Calculations on the reaction O-H* + Hf(OtBu)4 → O-Hf(OtBu)3* + tBuOH (first ligand exchange) on hydroxylated monoclinic HfO2(-111), with 2.3 terminal OH and 2.3 bridging OH per nm² (1.31 nm² cell) with rev-vdW-DF2//r²SCAN+rVV10 (remark: r2SCAN+rVV10 missed its lab check on barriers; a higher saddle may lie on the way) yield an effective energy barrier including the desorption step (largest climb from any state to any later state) of 1.08 eV.
Calculations on the reaction Al(acac)(CH3)2* → Al(acac)(CH3)* + CH3* on Co(0001) (acac: acetylacetonate) with optB88-vdW//rev-vdW-DF2 (remark: this method puts whole depositions too far uphill) yield a Δ_rE for separately adsorbed species of -0.49 eV.
Calculations on a free-standing (001) slab of polar orthorhombic (Pca21) ZrO2 with 8 cation layers (polar direction c, 27 Å² surface cell with 1 H⁺ attached to the negative face and 1 OH⁻ to the positive face) with HSE06 on r²SCAN+rVV10 geometries (remark: not checked against measurements; sensitive to the arrangement of H; the k-mesh can miss a band edge) yield an ionization energy (IE) of the surface toward which the polarization points of 7.41 eV, an ionisation energy at the polarisation's negative face of 7.18 eV, an electron affinity (positive polarization face) of 2.37 eV, an E_ea (negatively polarised face) of 2.14 eV and a theoretical electronic band gap (counting any surface states) of 5.05 eV.
With LAK on r²SCAN geometries, we obtain for an In atom (bonded to 6 O at 2.10 to 2.37 Å) in amorphous InGaZnO_x (In/Ga/Zn molar ratio 3/1/2) (quenched structure 2, no defects) (remark: such values missed their lab check, which had only other elements; a learned potential made the glass) a nuclear quadrupole interaction constant C_Q(¹¹⁵In) of -251 MHz.
With r²SCAN with half a core hole, we obtain for an O atom (neighbours Ga at 1.87 Å (which has 4 O), Zn at 1.90 Å (3 O), Zn at 1.99 Å (4 O), In at 2.36 Å (5 O); 2.94 Å from the defect) at an O vacancy (charge +2; the missing O was bonded to 1 Ga and 2 Zn; nearest metals Zn at 2.6 Å, Zn at 2.8 Å, Zn at 2.9 Å, Ga at 2.9 Å and Ga at 3.5 Å) in InGaZnO4 in the amorphous state (1 eV smearing, energy calibration from the experimental ZnO peak position) (remark: such values missed their lab check; a learned potential made the glass) an O K-edge XANES onset energy at σ = 0.25 Mb of 532.39 eV, an E_centroid (O K-edge XAS, 528–548 eV) of 538.96 eV, an O K-edge XAS peak position (1st of 3 peaks) of 534.7 eV, an absorption peak position E_peak at the O K edge (peak 2 of 3) of 539.0 eV and an O K-edge absorption peak energy (3rd of 3 peaks) of 541.1 eV.
With r²SCAN+rVV10, we obtain for HfCl4 on a Si(100)-(2×1) slab whose dimer atoms each carry one Cl (coverage 0.85 × 10¹⁴ cm⁻², molecular state) a closest-contact distance between adsorbate Hf and surface Cl atoms not bonded to each other of 3.69 angstrom and a largest adsorption-induced change in Hf-Cl bond length of 0.008 angstrom.
Calculations on an In atom (bonded to 4 O; 3.79 Å from the defect) at interstitial H (charge +1; as a hydroxyl; nearest metals In at 2.6 Å, In at 2.6 Å, In at 3.0 Å, Ga at 3.2 Å and In at 3.8 Å) in amorphous InGaZnO_x (In/Ga/Zn molar ratio 3/1/1) with r²SCAN (remark: such values missed their lab check, which had only other elements; a learned potential made the glass) yield a nuclear quadrupole interaction constant C_Q(¹¹⁵In) of 201 MHz and an EFG tensor asymmetry of 0.56.
With ωB97X-D3(BJ), we obtain for the product complex for the gas-phase ligand-exchange reaction MoF6 + AlCl3 → MoClF5 + AlCl2F (calculated as a singlet) an aluminum–fluorine distance for the bond that the reaction forms of 1.77 angstrom and a MBO of the Al–F bond that forms in the reaction of 0.66.
Calculations on a Si atom (bonded to 4 Cl, and to N of the surface) of intact adsorbed SiCl4 on bare (0001) face of beta-Si3N4 (surface coverage 0.67 nm⁻²) with r²SCAN on r²SCAN+rVV10 geometries (remark: the surface is metastable, as it has a lower form; at best metastable, as a reacted form is lower) yield a Si Bader charge (ground state) of 2.85 e.
With harmonic transition-state theory on rev-vdW-DF2, we obtain for the reaction MoH2(Cp)* → MoH2* + (Cp)* on Mo(321) (remark: this method missed its lab check on barriers; the barrier may be far too high, as the path may not begin at the reactant's lowest pose; DFT didn't follow the whole path) a log10 k_f(200 °C) in s⁻¹ of -0.3, a log10 k_f(300 °C) in s⁻¹ of 2.3, a log10 k_f(400 °C) in s⁻¹ of 4.1 and a base-10 logarithm of the per-site reverse rate constant in s⁻¹ at 300 °C and unit coverages of 0.7.
Calculations on the band of the Al-F stretch of F bonded to Al (one mode per cell) on AlN(10-10), with one F on each top Al and one H on each top N (A_cell = 0.9 nm²) with r²SCAN+rVV10 (remark: not checked against measurements) yield an integrated IR absorption intensity per cell, polarised along the surface normal of 190 km/mol.
Calculations on the etch step *PtF + *F → PtF2(g) (the Pt is an adatom, and takes F from the terrace) on Pt(111) with 3.7 F per nm² on its terrace (1.07 nm² cell) with rev-vdW-DF2//r²SCAN+rVV10 (remark: not checked against measurements; its electronic state is in doubt; the open-shell product is less sure) yield a ΔE_rxn including desorption of the products of 2.40 eV and a desorption energy of the gaseous product from its lowest adsorbed form found of 2.66 eV.
With optB88-vdW//r²SCAN+rVV10, we obtain for an inhibitor layer of bis(dimethylamino)dimethylsilane (bound by SiMe2(NMe2)2 + 2 H* → SiC4H13N* + C2H7N) on a-WO3 with 4.1 OH/nm² (W native oxide model) (slab cell with a surface area of 1.46 nm²) (remark: r2SCAN+rVV10 missed its lab check on layers' densities and losses; one patch of a glass that a learned potential made; the first product reacted further) a reaction energy per newly adsorbed molecule as the surface density rises from 0 to 0.7 molecules/nm² of -1.92 eV, a reaction energy per newly adsorbed molecule as the surface density rises from 0.7 to 1.4 molecules/nm² of -1.53 eV and a reaction energy per newly adsorbed molecule as the surface density rises from 1.4 to 2 molecules/nm² of -0.90 eV.
With ωB97M-V/SMD//B3LYP-D4 with no outer waters, we obtain for [Cu(CH3O3S)(H2O)3]⁰(aq) (roughly tetrahedral, singlet, ligand bound by 1 sulfuryl O; ligand, in any protonation state: methanesulfonate) a Wiberg bond order from Cu to the ligand's sulfuryl O of 0.07, a Cu–O_w Wiberg bond index (min) of 0.08 and a maximum Cu–OH₂ Wiberg bond index of 0.15.
With r²SCAN, we obtain for an O-site vacancy next to Hf replacing Si in low quartz (SiO2) (M_tot = 0 μ_B at q = 0, M_tot = 1 μ_B at q = -1) (remark: the same atoms are lower as another defect; such values missed their lab check) a structural relaxation energy of the q = 0 state from the atomic positions of the q = -1 state of 1.03 eV, a HR factor, q = 0, starting at the q = -1 geometry of 24, an effective mode energy in charge state 0, one-dimensional 0/-1 configuration coordinate of 32 meV, a structural relaxation energy of the q = -1 state from the atomic positions of the q = 0 state of 0.97 eV, a HR factor, q = -1, starting at the q = 0 geometry of 22 and an effective mode energy in charge state -1, one-dimensional 0/-1 configuration coordinate of 33 meV.
Calculations on W replacing Si in 4H-SiC [P63mc] (4H polytype, charge +1, spin 1/2, on the quasi-cubic site of Si, about Cs symmetry, nucleus: W with 4 C at 1.98 to 2.01 Å, part of the defect and with the most spin) with HSE06 (remark: transition-metal guests' couplings missed their lab check; much of the isotropic part may be the PAW potential's error; the PAW potential made test molecules' isotropic parts too large; the orbital term is left out, and may be large; the isotropic part lacks core polarization; in a test radical the isotropic part was over 25% off the all-electron value) yield a ¹⁸³W hyperfine tensor principal value of smallest magnitude of -42.1 MHz, a tungsten-183 principal hyperfine parameter (middle by magnitude) of -107 MHz and a ¹⁸³W hyperfine coupling A_zz (principal component with the largest absolute value) of -127 MHz.
With rev-vdW-DF2, we obtain for the reaction Rh(acac)(CO)* → Rh(acac)* + CO* on Si-terminated MnP-type RhSi(011) (axes b < a < c) (acac: acetylacetonate) (remark: this method puts whole depositions too far uphill) a Δ_rE for separately adsorbed species of -0.02 eV.
With ωB97M-V//ωB97X-D3(BJ), we obtain for the gas-phase ion-pair formation e⁻ + GeCl3(SMe) → GeCl2(SMe)⁺ + Cl⁻ + e⁻ (remark: not checked against measurements) a thermodynamic threshold energy at 0 K of 7.84 eV.
With RPBE + defect scattering theory, we obtain for antisite Si on the Mo sublattice in Mo5Si3 [I4/mcm] (Wyckoff position 16k, occupied by Mo) (remark: not checked against measurements) a direction-averaged residual resistivity per atomic percent in the dilute limit of 41.2 μΩ cm per at.%.
With rev-vdW-DF2, we obtain for adsorbed O2 on the Si-terminated (011) facet of IrSi (axes chosen so that b < a < c) (remark: this method missed its lab check on binding energies; some starts fell apart, so it may be short-lived) a Gibbs adsorption energy within the harmonic approximation at 200 °C and 10 Pa of -1.03 eV, a Gibbs adsorption energy within the harmonic approximation at 300 °C and 10 Pa of -0.79 eV and a Gibbs adsorption energy within the harmonic approximation at 400 °C and 10 Pa of -0.54 eV.
With r²SCAN+rVV10//rev-vdW-DF2, we obtain for the bond scission of adsorbed Ta(CH₃O)₄ that gives Ta(CH₃O)₃* and CH₃O* on the Si-terminated (10-12) surface of TaSi₂ (remark: this method puts whole depositions too far uphill; the surface itself rearranges) a Δ_rE for separately adsorbed species of -0.35 eV.
Calculations on the band of the bend of SiH bonded to Cl and two Ge (the higher in wavenumber of 2 such; one mode per cell) at the reacting site before the step Cl* + H* → HCl(g) (with both atoms from the first of two neighbouring top atoms that aren't dimerised (SiH-Cl and SiH-H); each site atom also has an outer H) on otherwise H-covered Ge(001)-2×1, with its top layer of Si (A_cell = 2.6 nm²) with rev-vdW-DF2 yield a harmonic normal-mode frequency of 725 cm-1.
Calculations on Sn replacing B in c-BN with DD-RSH-CAM (remark: this method missed its lab check on levels) yield a 300 K emission peak width (FWHM) for capture of a VBM hole by the 0 charge state of 0.65 eV.
Calculations on an O atom (bonded to 4 In; 3.41 Å from the defect) at an O vacancy holding one H (charge -1; as H on metal; the missing O was bonded to 3 In; nearest metals In at 2.1 Å, In at 2.2 Å, In at 2.3 Å, In at 2.6 Å and In at 3.6 Å) in amorphous InGaZnO_x (In/Ga/Zn molar ratio 10/1/1) with r²SCAN (remark: such values missed their lab check; a learned potential made the glass; it may ionize in a larger cell; metals trap two of the electrons, and in HSE06 such forms are almost never as stable as charge +1) yield a C_Q(¹⁷O) of 3.16 MHz and an EFG tensor asymmetry of 0.17.
Calculations on a Si atom (in HISi; bonded to H and I, and to O and Ir of the surface) of reacted SiH2I2 (split into HISi (on Ir and O), OH (with O from the slab, with no bond to the surface) and I (on Ir)) on (111) surface of iridium with 25% of its fcc hollows occupied by oxygen in a 2×2 superstructure (surface coverage 0.98 nm⁻²) with PBEsol ΔSCF on r²SCAN+rVV10 geometries (remark: its lab check passed, but had no case like this; other products may be lower) yield a Si 2p3/2 binding energy (referenced to the Fermi level, calibrated to one measured line) of 100.39 eV.
With ωB97M-V//ωB97X-D3(BJ), we obtain for gaseous CdH2 (name: cadmium dihydride) an energy of the optimised cation relative to the vertically ionised molecule of -0.17 eV.
With harmonic transition-state theory on RPBE//rev-vdW-DF2, we obtain for Al(CH3CH(CH2)CH3)(Me-amd)(ads) → Al(CH3CH(CH2)CH3)(ads) + Me-amd(ads) on NiAl(110) (Al/Ni termination) (Me-amd: N,N'-dimethylacetamidinate) (remark: the saddle has no imaginary mode on a rigid slab) a log10 k_f(200 °C) in s⁻¹ of 3.0, a log10 k_f(300 °C) in s⁻¹ of 4.5, a log10 k_f(400 °C) in s⁻¹ of 5.5 and a base-10 logarithm of the per-site reverse rate constant in s⁻¹ at 300 °C and unit coverages of 7.4.
Calculations on D022 TaNi3 (r²SCAN geometry) with PBEsol + Boltzmann transport with a constant mean free path (remark: not checked against measurements) yield a transverse Lorentz-force magnetoresistance Δρ/ρ (mean over three axes, B × MFP = 100 T nm) of 0.18 %, a transverse Lorentz-force magnetoresistance Δρ/ρ (mean over three axes, B × MFP = 1000 T nm) of 12 %, an ordinary (orbital) longitudinal magnetoresistance averaged over three axes at a field–mean-free-path product of 100 T nm of 0.16 % and an ordinary (orbital) longitudinal magnetoresistance averaged over three axes at a field–mean-free-path product of 1000 T nm of 11 %.
With LAK on r²SCAN geometries, we obtain for an O atom (bonded to 3 In; 3.00 Å from the defect) at an O vacancy (charge +2; the missing O was bonded to 3 In; nearest metals In at 2.3 Å, In at 2.6 Å, In at 2.6 Å, Zn at 2.9 Å and In at 2.9 Å) in amorphous InGaZnO_x (In/Ga/Zn molar ratio 5/1/3) (remark: such values missed their lab check; a learned potential made the glass) a C_Q(¹⁷O) of 3.31 MHz.
With rev-vdW-DF2, we obtain for an ordered monolayer of the carboxylic acid C7H6O2 (R-COOH → RCOO* + ½ H2, R = phenyl) on clean Cu(111) (3.64 × 10¹⁴ molecules/cm², 1 per cell) (remark: this kind of calculation missed its lab check; such changes were mostly too negative) a work function change upon coating of -1.09 eV.
With unimolecular rate theory on CCSD(T)//PBE0-D3(BJ), we obtain for gaseous Ru(chd)(CO)3 (10 Pa in 100 Pa of N2, chd: 1,3-cyclohexadiene) (remark: the same calculation in ωB97M-V missed its lab check on main-group rates; faster routes may be missing) a log10(k_max / s⁻¹) for total one-step unimolecular decomposition at 100 °C, with k_max an upper bound of -4.2, a log10(k_max / s⁻¹) for total one-step unimolecular decomposition at 200 °C, with k_max an upper bound of 0.6, a log10(k_max / s⁻¹) for total one-step unimolecular decomposition at 300 °C, with k_max an upper bound of 3.7, a log10(k_max / s⁻¹) for total one-step unimolecular decomposition at 400 °C, with k_max an upper bound of 5.6 and a temperature at which the maximum estimate of the total one-step unimolecular dissociation rate reaches 0.01 s⁻¹ of 140 °C.
Calculations on the gas-phase dissociative ionization e⁻ + Ge(NMe2)2 → Ge(NMe2)⁺ + NMe2 + 2 e⁻ with r²SCAN-D4//ωB97X-D3(BJ) (remark: not checked against measurements) yield a thermodynamic threshold energy at 0 K of 9.26 eV.